Computed values

α-Al2O3 in R-3c, rhombohedral, magnesium dopant on an aluminum site complexed with a magnesium dopant on an aluminum site, lowest-energy structure taken separately for each charge / hybrid DFT (HSE06) (remark: the supercell may bias an open shell's anisotropy; not checked against measurements) / transition level above the valence band top at a hydrostatic volume change of -1.5% (0/-1) 0.852 eV / transition level above the valence band top at a hydrostatic volume change of +1.5% (0/-1) 0.868 eV / transition level above the valence band top at -2% biaxial strain in the (001) plane (0/-1) 0.809 eV / transition level above the valence band top at +2% biaxial strain in the (001) plane (0/-1) 0.736 eV / transition level above the valence band top at -1% strain under uniaxial stress along [100] in the most favourable orientation (0/-1) 0.864 eV / transition level above the valence band top at +1% strain under uniaxial stress along [100] in the most favourable orientation (0/-1) 0.839 eV
zinc-blende GaAs in F-43m, Au on Ga's site, in its lowest form at each charge / hybrid DFT (HSE06) (remark: the spin is unsure) / transition level above the valence band top at a hydrostatic volume change of -1.5% (0/-1) 0.381 eV / transition level above the valence band top at a hydrostatic volume change of +1.5% (0/-1) 0.378 eV / transition level above the valence band top at -2% biaxial strain in the (001) plane in the most favourable orientation (0/-1) 0.358 eV / transition level above the valence band top at +2% biaxial strain in the (001) plane in the most favourable orientation (0/-1) 0.182 eV / transition level above the valence band top at -1% strain under uniaxial stress along [110] in the most favourable orientation (0/-1) 0.296 eV / transition level above the valence band top at +1% strain under uniaxial stress along [110] in the most favourable orientation (0/-1) 0.366 eV
wurtzite GaN in P63mc, Mn on Ga's site next to Sn on Ga's site, in its lowest form at each charge / hybrid DFT (HSE06) (remark: the pair may not be bound; a doubtful electronic state; not checked against measurements) / transition level above the valence band top at a hydrostatic volume change of -1.5% (+2/+1) 0.475 eV / transition level above the valence band top at a hydrostatic volume change of +1.5% (+2/+1) 0.442 eV / transition level above the valence band top at +2% biaxial strain in the (001) plane (+2/+1) 0.309 eV / transition level above the valence band top at -1% strain under uniaxial stress along [100] in the most favourable orientation (+2/+1) 0.432 eV / transition level above the valence band top at +1% strain under uniaxial stress along [100] in the most favourable orientation (+2/+1) 0.426 eV
α-quartz SiO2 in P3221, Ga on Si's site next to interstitial Na, in its lowest form at each charge / hybrid DFT (HSE06) (remark: the supercell may bias an open shell's anisotropy; not checked against measurements) / transition level above the valence band top at a hydrostatic volume change of -1.5% (+1/0) 0.502 eV / transition level above the valence band top at a hydrostatic volume change of +1.5% (+1/0) 0.464 eV / transition level above the valence band top at -2% biaxial strain in the (001) plane (+1/0) 0.568 eV / transition level above the valence band top at -1% strain under uniaxial stress along [100] in the most favourable orientation (+1/0) 0.529 eV / transition level above the valence band top at +1% strain under uniaxial stress along [100] in the most favourable orientation (+1/0) 0.452 eV
monoclinic HfO2 in P21/c, monoclinic, lutetium dopant on a hafnium site complexed with a sulfur dopant on an oxygen site, lowest-energy structure taken separately for each charge / hybrid DFT (HSE06) (remark: not checked against measurements) / transition level above the valence band top at a hydrostatic volume change of -1.5% (+3/+1) 1.740 eV / transition level above the valence band top at a hydrostatic volume change of +1.5% (+3/+1) 1.688 eV / transition level above the valence band top at -2% biaxial strain in the (001) plane (+3/+1) 1.741 eV / transition level above the valence band top at +2% biaxial strain in the (001) plane (+3/+1) 1.722 eV / transition level above the valence band top at -1% strain under uniaxial stress along [100] (+3/+1) 1.759 eV / transition level above the valence band top at +1% strain under uniaxial stress along [100] (+3/+1) 1.649 eV
cassiterite (SnO2), nickel dopant on a tin site, lowest-energy structure taken separately for each charge / hybrid DFT (HSE06) (remark: the spin is unsure; the supercell may bias an open shell's anisotropy; not checked against measurements) / transition level above the valence band top at a hydrostatic volume change of -1.5% (0/-1) 1.451 eV / transition level above the valence band top at a hydrostatic volume change of +1.5% (0/-1) 1.214 eV / transition level above the valence band top at -2% biaxial strain in the (001) plane (0/-1) 1.512 eV / transition level above the valence band top at +2% biaxial strain in the (001) plane (0/-1) 1.166 eV / transition level above the valence band top at -1% strain under uniaxial stress along [100] (0/-1) 1.350 eV / transition level above the valence band top at +1% strain under uniaxial stress along [100] (0/-1) 1.314 eV
2H-AlN, magnesium dopant on an aluminum site complexed with a magnesium dopant on an aluminum site, lowest-energy structure taken separately for each charge / hybrid DFT (HSE06) (remark: not checked against measurements) / transition level above the valence band top at a hydrostatic volume change of -1.5% (+1/0) 0.041 eV / transition level above the valence band top at a hydrostatic volume change of +1.5% (+1/0) 0.067 eV / transition level above the valence band top at -2% biaxial strain in the (001) plane (+1/0) 0.428 eV / transition level above the valence band top at -1% strain under uniaxial stress along [100] in the most favourable orientation (+1/0) 0.159 eV / transition level above the valence band top at +1% strain under uniaxial stress along [100] in the most favourable orientation (+1/0) 0.028 eV